crystal & system & theory & remark & quadrupole coupling C_Q of ¹¹⁵In [MHz] \\
\hline
a-InGaZnO4 model prepared by cooling at 270 K/ps & In atom (bonded to 5 O and 1 H; to 6 O without the defect; 1.98 Å from the defect) at an O vacancy holding two H (charge 0; as two H on metals; the missing O was bonded to 2 In and 2 Ga; nearest metals Ga at 1.8 Å, In at 2.1 Å, Ga at 2.4 Å, In at 2.5 Å and In at 3.6 Å) & LAK on r²SCAN geometries & such values missed their lab check, which had only other elements; a learned potential made the glass; the sign means little, as η is near 1 & -132 \\